Simulation summary

Within r²SCAN+U shifted to the HSE06 gap, rhombohedral samarium bismuth nickel oxide (SmBiNi₂O₆) (space group R3) is found to have an ordinary index no at 589 nm (E ⊥ c) of 2.51 and a refractive index nc at 589 nm of 2.33.